Computed values

gas-phase reaction SiCl(CH3)3 + HI → SiClI(CH3)2 + CH4; ωB97X-D3(BJ); entropy of activation at 298 K and 1 bar (singlet pathway, from separated reactants) -145.0 J/(mol K); ΔZPVE from the separated reactants to the singlet TS 9.1 kJ/mol
the gas-phase protolysis WO2Cl2 + CH3SH → WO2(CH3S)Cl + HCl; ωB97X-D3(BJ); entropy of activation at 298 K and 1 bar (singlet pathway, from separated reactants) -165.1 J/(mol K); ΔZPVE from the separated reactants to the singlet TS -3.9 kJ/mol